When a Zn atom (bonded to 4 O at 1.86 to 2.15 Å) in amorphous phase of InGaZnO₄ (270 K/ps quench) (quenched structure 2, no defects) is calculated with r2SCAN (remark: such values missed their lab check; a learned potential made the glass), the ⁶⁷Zn quadrupolar coupling constant C_Q is 31.2 MHz and the quadrupolar asymmetry is 0.62.